Computed values

## NaRuO3 in Pnma, orthorhombic
r2SCAN results
magnetic moment per atom: 0.0 μ_B/atom